Calculated properties

At the HSE12s level, monoclinic Ag₈Si [C2/m] shows a calculated band gap of 0.00 eV.

According to AM05, the (001) orthorhombic CaMgIn surface [Pnma] (slab thickness = 13.1 Å) has a work function of 2.40 eV.

At the MS2 level, Sr4SnO6 [R-3c] shows a volume of 15.5 Å³/atom.

At the PET-MAD-S 1.6 (machine-learned potential) level, hexagonal Mg₃Y₃IrZn₂ [P-62m] shows an elastic constant C44 of 42.74 GPa, a Poisson's ratio (Hill average) of 0.342, a longitudinal speed of sound in a polycrystal of 3.884 km/s, a transverse speed of sound in a polycrystal of 1.903 km/s and an elastic Debye temperature of 227.0 K.

At the HSEsol+SOC level, neutral Te(Ti) in a sheet of TiGeTe₄ (36-site supercell) (remark: doubtful) shows an ionization energy of 4.81 eV.

According to DFT-r2SCAN, neutral V(O) (site 2 of 8) in monoclinic Sr₃CaSn₄O₁₂ [Pm] (40-atom cell, chemical potentials of the pure elements) has a defect formation energy of 4.76 eV.

According to DFT-HSE06, KNaCu2S2 [Imm2] has a volume of 20.3 Å³/atom.

At the DFT-HSE06 level, cubic Ru₅Pt₃Al₈ [Pm-3m] shows a calculated band gap of 0.00 eV.

According to BEEF-vdW, the (110) tetragonal Zr₄TiIn₅ surface [P4/mmm] (slab thickness = 4.4 Å) has a density of states within about 0.2 eV of the Fermi level of 2.204 states/eV per atom.

According to BEEF-vdW, hexagonal MgGdAg [P-62m] (remark: not the ground state; doubtful: it includes the strain energy of another functional's geometry) has an energy of formation of -0.23 eV/atom.

According to DFT-HSE06, the (101) surface of Rb2TeAt6 [I4/m] (20.2 Å film) has a surface energy of 0.04 J/m2.

According to r2SCAN+rVV10, Ag(Rh) in tetragonal ScMnRh₂ [P4/mmm] (substituted fraction x = 1/16) has a substitution energy of 1.17 eV.

According to DFT-PBEsol, a neutral Te vacancy (next to 1 Au and 3 Ni) in AuNi5Te8 [I-4m2] (28-atom cell) has a density of states within about 0.4 eV of the Fermi level of 0.594 states/eV per atom.

At the DFT-HSE06 level, the (100) monoclinic CoAu₃Cu₂Sn₆ surface [C2/m] (slab thickness = 6.5 Å) shows a density of states within about 0.2 eV of the Fermi level of 0.389 states/eV per atom.

According to DFT-HSE06, neutral Ta(In) in monoclinic Ta₂NbIn₂S₆ [C2] (33-atom cell, chemical potentials of the pure elements) (remark: doubtful: it includes the strain energy of another functional's geometry) has a defect formation energy of 3.11 eV.

According to DFT-r2SCAN, tetragonal W₄Rh₅Zn [P4/mmm] has a density of states within about 0.2 eV of the Fermi level of 0.440 states/eV per atom.